Formula  Case  Method  Remark  O 1s BE shift (initial state only) vs. mean O BE of the defect-free film [eV]  Initial-state oxygen 1s core-electron binding energy minus that of the same atom without the defect [eV]
amorphous multicomponent oxide with In, Ga and Zn cations in a mole ratio of 1:2:1  O atom (bonded to 1 In and 2 Ga; 2.75 Å from the defect) at an O vacancy holding two H (charge 0; as two H on metals; the missing O was bonded to 1 In, 2 Ga and 1 Zn; nearest metals Ga at 1.8 Å, Ga at 2.1 Å, In at 2.1 Å, Zn at 2.6 Å and Zn at 3.6 Å)  DFT (r2SCAN)  not checked against measurements; a learned potential made the glass; with the core hole its sign may differ  0.28  -0.04